Computed values

1. wurtzite AlN with 25% In on the cation sublattice, the In atoms occupying only every other basal plane, unstrained single-domain Al<sub>36</sub>In<sub>12</sub>N<sub>48</sub> supercell: GGA-PBEsol (remark: not checked against measurements) piezoelectric constant e<sub>33</sub> 1.21 C/m², piezoelectric constant e<sub>31</sub> -0.57 C/m², piezoelectric constant e<sub>15</sub> -0.40 C/m², effective piezoelectric stress coefficient e<sub>31</sub>,f of a clamped film -0.93 C/m²
2. gaseous SiF3(OMe), name: trifluoro(methoxy)silane: CCSD(T)//ωB97X-D3(BJ) (remark: not checked against measurements; the ion is at best metastable) EA_ad -0.85 eV, E(neutral) − E(anion) at the anion's equilibrium geometry 1.67 eV
3. gaseous TeO2(OH)2, name: dihydroxodioxotellurium: CCSD(T)//ωB97X-D3(BJ) (remark: not checked against measurements) vertical IE 11.80 eV, adiabatic ionization energy (AIE) 11.07 eV, vertical electron affinity (VEA) 1.02 eV, EA_ad 2.23 eV, E(neutral) − E(anion) at the anion's equilibrium geometry 3.58 eV
4. decomposition of surface-bound CH<sub>3</sub>C(C)CH<sub>2</sub> to surface-bound CH<sub>3</sub>CC and CH<sub>2</sub> on aluminum-terminated Al<sub>3</sub>Ta(110): harmonic transition-state theory on r2SCAN+rVV10//rev-vdW-DF2 (remark: the same calculation in rev-vdW-DF2 missed its lab check on barriers) log10 of the forward rate constant in s⁻¹ at 200 °C 1.6, log10 of the forward rate constant in s⁻¹ at 300 °C 3.7, log10 of the forward rate constant in s⁻¹ at 400 °C 5.2, log10 of the reverse reaction rate per site in s⁻¹ at unit coverages and 300 °C 6.5
5. outward transport of hydrogen atoms at the IrSi (011) facet terminated by silicon, axes b < a < c, the most weakly bound atom of an adsorbed layer of 10.2 H atoms/nm² (8 per cell), with the others left on the surface, from its most stable site up to 2.15 Å deep to that on the surface: r2SCAN+rVV10 on rescaled rev-vdW-DF2 geometries (remark: not checked against measurements) energy barrier for the entire pathway, neglecting zero-point vibrational energy 0.08 eV
6. amorphous SiO2 with 4.1 OH per nm², reaction O-H* + HfCp2Me2 → O-Hf(C5H5)Me2* + CpH (HfCp2Me2 = bis(cyclopentadienyl)dimethylhafnium), 1.45 nm² cell: optB88-vdW//r2SCAN+rVV10 (remark: not checked against measurements; one patch of a glass that a learned potential made; the slab has a lower form) E(adsorbed products) − E(separated reactants) -1.27 eV, energy of the separated products relative to the separated reactants -0.75 eV, energy required to desorb the gaseous product 0.52 eV
7. formation of the ZrCl<sub>2</sub>⁺/NH<sub>2</sub>⁻ ion pair in electron collisions with free ZrCl<sub>2</sub>(NH<sub>2</sub>) molecules: B2GP-PLYP-D3(BJ)//ωB97X-D3(BJ) (remark: not checked against measurements) E<sub>th</sub> (thermochemical, 0 K) 11.15 eV
8. the reaction CH3NHCH* → CH3NHC* + H* on Ir(111): rev-vdW-DF2 C-H separation at the saddle point for the dissociating bond 1.36 angstrom, absolute value of the transition-state imaginary frequency, frozen slab 552 cm⁻¹, q<sub>Bader</sub>(ads) at the TS -0.10 e, ZPE difference between transition state and initial state -0.14 eV